Calculated properties

Compound & Case & Method & Ionisation energy [eV] \\
\hline
Zr2S3Se & sheet, on the lattice of Sn2S3Se & r²SCAN & 6.46 \\